Simulation summary

AsPO4 in Cmcm by optB86b-vdW → formation enthalpy -1.8 eV per atom